First-principles data

Mo2SeS3 [P21/m]; r2SCAN+rVV10; shear modulus G 38 GPa; E 92 GPa
Al$_{2}$S$_{4}$Zn [I-4, tetragonal]; r2SCAN; shear modulus G 32 GPa; E 79 GPa
Ca$_{3}$O$_{5}$Si [P6$_{3}$mc, hexagonal]; r2SCAN; shear modulus G 56 GPa; E 142 GPa [experimental value: Ca3O5Si (phase not stated): Young's modulus = 135 GPa]
Al$_{2}$V$_{5}$ [C2/m, monoclinic]; r2SCAN; shear modulus G 77 GPa; E 193 GPa